{"compound": "TiWN2", "space_group": "P-6m2", "method": "WC", "density of states within about 0.2 eV of the Fermi level [states/eV per atom]": 0.223, "mean Fermi velocity [10⁵ m/s]": 2.398}
{"compound": "Au2InSn", "space_group": "P-6m2", "system": "on the lattice of Au2AgSn", "method": "DFT (PBEsol)", "density of states within about 0.2 eV of the Fermi level [states/eV per atom]": 0.294, "Drude plasma energy (mean over directions) [eV]": 6.942, "Drude plasma energy (in the basal plane) [eV]": 7.294, "resistivity times mean free path, ρλ (mean over directions) [10⁻¹⁶ Ω m²]": 11.96, "resistivity times mean free path, ρλ (in the basal plane) [10⁻¹⁶ Ω m²]": 11.28, "resistivity times mean free path, ρλ (along c) [10⁻¹⁶ Ω m²]": 13.63}